Computed values

r2SCAN+rVV10 gives the reaction O-H* + Ta(NtBu)(NEt2)3 → O-Ta(NtBu)(NEt2)2* + HNEt2 (first ligand exchange) on OH-terminated amorphous Ta$_2$O$_5$ (4.7 OH/nm²) (1.27 nm² cell) (remark: one patch of a glass that a learned potential made) a new Ta-O bond length in the product of 1.98 angstrom.